DFT results

r2SCAN+rVV10 run on HfZrI4 (Pmn21, #31) finished: ρ = 6.76 g/cm3, decomposition energy ΔEd (compound minus competing phases) = 20 meV/atom, crystal binding energy relative to isolated atoms = 4.03 eV atom⁻¹
r2SCAN+rVV10 run on Ca2Bi (I4/mmm, #139) finished: ρ = 4.91 g/cm3, decomposition energy ΔEd (compound minus competing phases) = -6 meV/atom, crystal binding energy relative to isolated atoms = 3.26 eV atom⁻¹
GGA-PBE run on scheelite-type CaMoO4 finished: ρ = 4.11 g/cm3, decomposition energy ΔEd (compound minus competing phases) = -165 meV/atom, crystal binding energy relative to isolated atoms = 6.00 eV atom⁻¹; vs experimental value: density = 4.256 g/cm³ (scheelite, 298 K, X-ray diffraction)
r²SCAN run on RhNbO4 (Cmcm, #63) finished: ρ = 6.48 g/cm3, crystal binding energy relative to isolated atoms = 5.91 eV atom⁻¹
vdW-DF3-opt2 run on HoPd4Au3 (I4/mmm, #139) finished: ρ = 14.61 g/cm3, decomposition energy ΔEd (compound minus competing phases) = 16 meV/atom, DOS at EF = 0.37 per eV per atom
r²SCAN run on BaSrNF (R3m) finished: ρ = 5.15 g/cm3, decomposition energy ΔEd (compound minus competing phases) = 5 meV/atom, crystal binding energy relative to isolated atoms = 4.39 eV atom⁻¹
GGA-PBE run on Mg2Ga (P-62m, #189) finished: ρ = 3.23 g/cm3, decomposition energy ΔEd (compound minus competing phases) = -3 meV/atom, crystal binding energy relative to isolated atoms = 2.01 eV atom⁻¹, DOS at EF = 0.37 per eV per atom; vs experimental value: Mg2Ga (P-62c): density = 3.25 g/cm³ (single crystal, X-ray density)
r2SCAN+D4 run on PNH3Cl3 (Cm, #8) finished: ρ = 1.93 g/cm3, decomposition energy ΔEd (compound minus competing phases) = 107 meV/atom